| formula | symmetry | system | theory | remark | result |
|---|---|---|---|---|---|
| Ag2S3Si | P2_1/c | uniaxial [010] strain of +1% | ωB97X | - | calculated lowest direct bandgap 7.482 eV |
| Ta4Ti5 | I4/mmm | - | SCAN | - | density of electronic states g(E) within roughly 0.2 eV on either side of the Fermi level 1.813 states/eV per atom |
| MAX-phase GaNTi2 | - | uniaxial [1-100] strain of +0.8% | PET-MAD-S 1.6 (machine-learned potential) | - | atomic volume 13.0 Å3/atom |
| Bi2GaSbTe6 | R3m | - | r2SCAN+D3(BJ)-ATM | - | calculated Eg 0.00 eV |
| Co8Fe4AlSi3 | Pm-3m | -1.5% biaxial strain in the (001) plane | DFT-r2SCAN | - | magnetization M 1.44 Bohr magnetons per atom |
| MgY | Pm-3m | on the lattice of MgLa | DFT (LDA) | doubtful | Poisson's ratio (Voigt–Reuss–Hill average) 0.260 |
| Al5As6Ga | Pmm2 | ε_biax = +1.2% in the (001) plane | DFT-PBEsol | - | strain energy per atom 2.132 meV atom⁻¹; mean biaxial stress (tension positive) 1.251 GPa |
| Br6KV2 | P-31m | ferromagnetic (11-20) sheets with alternating magnetization | DFT-r2SCAN | - | mass density 3.631 g cm⁻³; average distance from each atom to its closest neighbor 2.663 angstrom |